DFT results

| Formula | Space group | Case | Theory | D(E) averaged from about 0.4 eV below to about 0.4 eV above EF [states/eV per atom] |
|---|---|---|---|---|
| Al5S8 | F-43m | P substituting for S (3-fold site), 1 in 32 | DFT (r2SCAN) | 0.231 |
| TiNiCuZn | F-43m | Cd substituting for Cu, 1 in 8 | r2SCAN+rVV10 | 0.659 |
| Nb3Mn8Ir intermetallic | No. 156 | neutral missing Nb atom (V_{Nb}) (next to 1 Ir, 12 Mn and 3 Nb), calculated in a cell of 36 atoms | optB86b-vdW | 1.270 |
| Sc2Nb2Fe2SiGe3 | Cm | - | v2-sregTM | 0.708 |